Calculated properties

Task: estimate the DFT-r2SCAN result for PdRu₃Hf₈ in No. 123.
Answer: V/N 18.6 Å³/atom

Task: estimate the DFT-PBEsol result for GeAs₂S₂Te₂ in No. 25.
Answer: formation enthalpy 0.02 eV/atom

Task: estimate the DFT-PBEsol result for Au₂NpGe₂ in No. 139 (remark: not the ground state).
Answer: V/N 19.3 Å³/atom

Task: estimate the HISS result for C18H12N4 in P-1.
Answer: electron effective mass m* 1.61 m_0